an isolated pair of neutral Zr and I atoms, lowest electronic state found / scalar-relativistic r2SCAN / highest occupied molecular orbital energy at a separation of 0.35 Å -4.97 eV / highest occupied molecular orbital energy at a separation of 0.4 Å -3.75 eV / highest occupied molecular orbital energy at a separation of 0.45 Å -3.71 eV / highest occupied molecular orbital energy at a separation of 0.5 Å -4.49 eV / highest occupied molecular orbital energy at a separation of 0.6 Å -2.58 eV / highest occupied molecular orbital energy at a separation of 0.7 Å -3.22 eV
Ti [P6$_3$/mmc, No. 194], randomly placed interstitial N atoms, 12.0 for every 100 atomic sites of the perfect crystal / DFT (PBEsol) / smallest nearest-neighbour separation between nitrogen atoms 2.93 Å / closest N···Ti contact 2.03 Å / smallest nearest-neighbour separation between titanium atoms 2.78 Å
bare Ge(100) slab with buckled Ge–Ge dimers in p(2×2) periodicity, reaction SnCl4 → SnCl3* + Cl*, 1.28 nm² supercell / optB88-vdW//r2SCAN+rVV10 (remark: not checked against measurements) / ΔE$_r$ for forming the adsorbed products from the non-interacting reactants -2.60 eV
amorphous InGaZnO4 (cooled at 270 K/ps), O atom (bonded to 2 Ga and 1 Zn; 2.62 Å from the defect) at interstitial H (charge -1; as H on metal; nearest metals Zn at 1.6 Å, Ga at 2.4 Å, Ga at 2.6 Å, Zn at 3.3 Å and Zn at 3.4 Å) / LAK on r2SCAN geometries (remark: such values missed their lab check; a learned potential made the glass; usually not the lowest form at this charge; includes a lasting rearrangement of the glass) / ¹⁷O quadrupole coupling C_Q (eQV_zz/h) 4.97 MHz